| crystal | symmetry | case | functional | remark | electron band mass [m_e] |
|---|---|---|---|---|---|
| paratellurite (TeO2) | - | - | DFT-r2SCAN | - | 1.00 |
| ZnBe4SeTe4 | Imm2 | - | DFT-r2SCAN | - | 0.35 |
| MgSiO3 | P21/c | +2% biaxial strain in the (100) plane | DFT-HSE06 | doubtful: the cell isn't fully relaxed | 0.44 |
| C2Br3N | P21/c | at 1.5 GPa | r²SCAN+rVV10+SOC | - | 1.94 |
| wolframite-type MgWO4 | P2/c | -0.5% biaxial strain in the (001) plane | BLYP | - | 2.35 |
| C18H8N4O2 | C2/m | at 1 GPa | r²SCAN+D3(BJ) | doubtful | 1.36 |
| B4P3As | Amm2 | - | DFT-r2SCAN | doubtful | 0.30 |
| Ag2HgSiSTe3 | Cm | - | r²SCAN+D4 | - | 0.14 |
| GeBi2Te4 | R-3m | +1% biaxial strain in the (10-10) plane | vdW-DF-C09 | doubtful | 0.10 |
| Ge4SSe2Te | Pm | - | DFT (LDA) | - | 0.26 |
| C4Cl6 | R-3m | at 4.5 GPa | HSE06+D3 | doubtful | 1.08 |
| Ge2Bi2S2Te3 | R3m | -0.8% biaxial strain in the (0001) plane | r²SCAN+rVV10 | - | 0.25 |
| GeTeF6 | R-3 | at 10 GPa | DFT (LDA) | - | 0.90 |
| Na3AlF6 | I4/mmm | - | DFT-r2SCAN | - | 0.63 |
| C10H8N6 | P21 | at 0.5 GPa | HISS | - | 3.15 |
| high-pressure delta-V2O5 | - | - | GLLB-SC | - | 1.60 |
| AgAlSiTe4 | I-4 | +2.4% uniaxial strain along [001] | DFT-r2SCAN | - | 0.51 |
| NaLi3ZrSe2S2 | Cmm2 | - | vdW-DF-cx | doubtful | 1.08 |
| KHgTlCl6 | P312 | - | DFT-PBEsol | - | 0.68 |
| C6H3I3 | P212121 | at 1.5 GPa | rev-vdW-DF2 | - | 1.75 |
| ordered Mg0.375Hg0.625S | R3m | - | DFT-PBEsol | doubtful: the gap is so narrow that the bands may be inverted | 0.05 |
| C2N4O4Se3 | C2/c | - | DFT-r2SCAN | - | 2.10 |
| GaGeS3 | P-31m | - | rev-vdW-DF2 | - | 0.16 |
| Na2PbSiSe4 | I-42m | - | MGGAC | doubtful | 0.60 |
| Cs4Mg2Cd2Sb3As | Fmm2 | at 1.5 GPa | DFT-PBEsol | doubtful: the gap is so narrow that the bands may be inverted | 0.20 |
| YSbSe3 | Cc | - | DFT-PBEsol | doubtful: the gap is so narrow that the bands may be inverted | 0.35 |
| Tl4MnHfF12 | R-3m | at 6 GPa | LAK | - | 3.57 |
| C6HCl2N3O6 | C2 | at 1.5 GPa | r²SCAN+D3(BJ)-ATM | doubtful | 4.75 |
| BiS2 | C2/m | at 2 GPa | DFT-r2SCAN | - | 0.40 |
| CdHfO3 | R-3 | - | DFT-r2SCAN | - | 0.43 |
| GeGaBiSe | P3m1 | - | SCAN | - | 0.19 |
| C7H11NO4 | P21 | - | r²SCAN+D3(BJ) | doubtful | 3.62 |